Compound  System  Method  Remark  s contribution to the local spin moment in the PAW sphere [electrons]  n_p↑ − n_p↓ within the atomic PAW sphere [electrons]  n_d↑ − n_d↓ in the atom's PAW sphere [electrons]
amorphous InGaZnO₄ (a-InGaZnO₄)  In atom (neighbours O at 2.08, 2.10, 2.11, 2.17, 2.24 and 2.31 Å; nearest metal Ga at 3.09 Å; 4.02 Å from the defect) at an O vacancy (charge +1; the missing O was bonded to 2 In and 1 Ga; nearest metals In at 2.1 Å, In at 2.2 Å, Ga at 3.0 Å, In at 3.2 Å and Ga at 3.5 Å)  LAK on r2SCAN geometries  a learned potential made the glass; it may ionize in a larger cell; this form is never the stable one in HSE06  0.003  0.002  0.001